CuHgF4 (I4/mcm) / r2SCAN+U / nearest neighbours (Cu–F) 1.90 Å / nearest neighbours (Hg–F) 2.39 Å
TaMnZn (R-3m) / r2SCAN meta-GGA / nearest neighbours (Mn–Mn) 2.46 Å / nearest neighbours (Zn–Zn) 2.48 Å / nearest neighbours (Mn–Zn) 2.49 Å / nearest neighbours (Ta–Mn) 2.79 Å